DFT results

gaseous Co(NH2)2Cl2 by PBE0-D3(BJ)//ωB97X-D3(BJ) (remark: a ground state's spin is unsure) -> energy of the quartet relative to the sextet 11.7 kJ/mol, energy of the doublet relative to the sextet 36.5 kJ/mol